DFT results

According to r2SCAN meta-GGA, CrB-type YGe has a unscreened plasma energy of free electrons of 3.86 eV, a least unscreened plasma energy over polarisations of 1.99 eV, a lowest plasmon of 15.13 eV, a sunlight absorbed by an opaque piece of 52 %, a daylight through a 10 nm film of 31 % and a width of hyperbolic range of 0.46 eV. At the r2SCAN meta-GGA level, LaAg<sub>8</sub>Sn<sub>3</sub> (P3m1) shows a unscreened plasma energy of free electrons of 3.49 eV, a least unscreened plasma energy over polarisations of 3.19 eV, a lowest plasmon of 9.96 eV, a plasmonic quality −ε1/ε2 at 633 nm of 0.82, a sunlight absorbed by an opaque piece of 29 % and a daylight through a 10 nm film of 21 %. At the r2SCAN meta-GGA level, ordered Hf<sub>0.5</sub>Ti<sub>0.5</sub>CuSi<sub>2</sub> (P4mm) shows a unscreened plasma energy of free electrons of 3.90 eV, a least unscreened plasma energy over polarisations of 3.43 eV, a lowest plasmon of 18.77 eV, a sunlight absorbed by an opaque piece of 44 %, a daylight through a 10 nm film of 22 % and a width of hyperbolic range of 0.00 eV. At the r2SCAN meta-GGA level, Hf<sub>2</sub>ZrPtAu<sub>2</sub>Al<sub>3</sub> (Amm2) shows a unscreened plasma energy of free electrons of 2.67 eV, a least unscreened plasma energy over polarisations of 2.11 eV, a lowest plasmon of 15.61 eV, a sunlight absorbed by an opaque piece of 47 %, a daylight through a 10 nm film of 23 % and a width of hyperbolic range of 0.00 eV. At the r2SCAN meta-GGA level, Sr<sub>3</sub>Ca<sub>2</sub>Al<sub>5</sub>Sn (P-6m2) shows a unscreened plasma energy of free electrons of 2.62 eV, a least unscreened plasma energy over polarisations of 2.56 eV, a lowest plasmon of 11.72 eV, a sunlight absorbed by an opaque piece of 46 %, a daylight through a 10 nm film of 22 % and a width of hyperbolic range of 0.00 eV. According to r2SCAN meta-GGA, EuRu<sub>2</sub>Ge<sub>2</sub> (I4/mmm) has a unscreened plasma energy of free electrons of 3.10 eV, a least unscreened plasma energy over polarisations of 3.04 eV, a sunlight absorbed by an opaque piece of 51 %, a daylight through a 10 nm film of 31 % and a mean interband ε2 from 800 to 2500 nm of 26. At the r2SCAN meta-GGA level, YNiGa (P-62m) shows a unscreened plasma energy of free electrons of 4.09 eV, a least unscreened plasma energy over polarisations of 3.43 eV, a lowest plasmon of 14.31 eV, a sunlight absorbed by an opaque piece of 42 %, a daylight through a 10 nm film of 21 % and a width of hyperbolic range of 0.00 eV. At the r2SCAN meta-GGA level, Ca<sub>2</sub>Ir<sub>2</sub>Zn<sub>3</sub>Sn (Cm) shows a unscreened plasma energy of free electrons of 3.80 eV, a least unscreened plasma energy over polarisations of 1.81 eV, a lowest plasmon of 13.37 eV, a plasmonic quality −ε1/ε2 at 633 nm of 0.56, a sunlight absorbed by an opaque piece of 39 % and a daylight through a 10 nm film of 32 %. According to r2SCAN+U+rVV10, KCrBrCl<sub>2</sub> (P4/mmm) has a unscreened plasma energy of free electrons of 2.36 eV, a lowest plasmon of 1.67 eV, a width of clear window above plasmon of 3.95 eV, a sunlight absorbed by an opaque piece of 71 %, a daylight through a 10 nm film of 98 % and a width of hyperbolic range of 0.03 eV. According to r2SCAN meta-GGA, Ba2AgAu6Bi (C2/m) has a unscreened plasma energy of free electrons of 3.21 eV, a least unscreened plasma energy over polarisations of 1.95 eV, a lowest plasmon of 8.71 eV, a plasmonic quality −ε1/ε2 at 633 nm of 0.39, a sunlight absorbed by an opaque piece of 42 % and a daylight through a 10 nm film of 29 %. At the r2SCAN meta-GGA level, Pd<sub>5</sub>PbP (P4/mmm) shows a unscreened plasma energy of free electrons of 4.40 eV, a least unscreened plasma energy over polarisations of 4.30 eV, a plasmonic quality −ε1/ε2 at 633 nm of 0.20, a sunlight absorbed by an opaque piece of 40 %, a daylight through a 10 nm film of 21 % and a width of hyperbolic range of 0.00 eV. At the r2SCAN meta-GGA level, ordered ScZr<sub>0.5</sub>Ti<sub>0.5</sub>P<sub>2</sub> (P2/m) shows a unscreened plasma energy of free electrons of 4.51 eV, a least unscreened plasma energy over polarisations of 4.29 eV, a lowest plasmon of 18.43 eV, a sunlight absorbed by an opaque piece of 53 %, a daylight through a 10 nm film of 36 % and a width of hyperbolic range of 0.00 eV. At the r2SCAN meta-GGA level, Y<sub>2</sub>Zn<sub>16</sub>Al (R3m) shows a unscreened plasma energy of free electrons of 4.35 eV, a least unscreened plasma energy over polarisations of 4.14 eV, a lowest plasmon of 12.76 eV, a sunlight absorbed by an opaque piece of 35 %, a daylight through a 10 nm film of 11 % and a width of hyperbolic range of 0.00 eV. According to r2SCAN meta-GGA, MgNiZn11 (C2/m) has a unscreened plasma energy of free electrons of 6.08 eV, a least unscreened plasma energy over polarisations of 5.60 eV, a lowest plasmon of 12.26 eV, a plasmonic quality −ε1/ε2 at 633 nm of 0.65, a sunlight absorbed by an opaque piece of 24 % and a daylight through a 10 nm film of 15 %. At the r2SCAN meta-GGA level, Zr<sub>3</sub>PtP (Cmcm) shows a unscreened plasma energy of free electrons of 2.97 eV, a least unscreened plasma energy over polarisations of 2.14 eV, a lowest plasmon of 16.66 eV, a plasmonic quality −ε1/ε2 at 633 nm of 0.26, a sunlight absorbed by an opaque piece of 43 % and a daylight through a 10 nm film of 29 %. At the r2SCAN meta-GGA level, CaSc<sub>2</sub>Ru (P4/mmm) shows a unscreened plasma energy of free electrons of 3.32 eV, a least unscreened plasma energy over polarisations of 2.83 eV, a lowest plasmon of 11.85 eV, a plasmonic quality −ε1/ε2 at 633 nm of 0.05, a sunlight absorbed by an opaque piece of 48 % and a daylight through a 10 nm film of 36 %.